crystal; space group; theory; enthalpy of formation [eV/atom]; measured
Sc7Ir2Te2; Imm2; r2SCAN; -0.98; -
Bi3PtTa12O36; P1; r2SCAN; -2.69; -
KDyO2; R-3m; r2SCAN; -3.04; -
Nb3AlC; Cmcm; r2SCAN; -0.52; -
IrTaO4; I41md; r2SCAN+rVV10; -2.10; -
beta-CaP2O6; -; r2SCAN; -2.72; CaP2O6 (amorphous): formation enthalpy = -587 kcal/mol (298 K, glassy)
LaI3; Cmcm; r2SCAN+rVV10; -1.77; formation enthalpy = -160 kcal/mol, or -1.73 eV/atom (298 K)
CaZn2N2; P-3m1; HSE06+D3; -0.53; -
Fe8Ni; I4/mmm; r2SCAN; -0.04; -
Sc3AgGa2; P-3m1; r2SCAN; -0.54; -
Fe2TeO6; P42/mnm; r2SCAN; -1.43; -
Cd4ZnS5; R3m; r2SCAN; -0.82; -
Zn4Te3S; Pmm2; r2SCAN+rVV10; -0.61; -
Ba3Fe2O6; I4/mmm; r2SCAN; -2.43; -
Ag7AuTa4Nb4O24; I4mm; HSE06; -1.96; -
Ca3Ni3Zn; Cmcm; r2SCAN+rVV10; -0.15; -
In4SnSb4; I4/m; r2SCAN+rVV10; 0.11; -
Pb3Bi2Te2S4; R-3m; r2SCAN+rVV10; -0.52; -
stannite Cu2HgSnSe4; I-42m; r2SCAN+rVV10; -0.32; -
Pd3Se2; Cmcm; r2SCAN; -0.25; -
Pt4AlSi3; Pm; r2SCAN; -0.81; -
6H-LiBa3Ir2O9; -; r2SCAN; -2.01; -
Hf4ZrN5; I4/m; PBEsol; -1.89; -
HgCdTe2; R3m; HSE06+D3; -0.33; -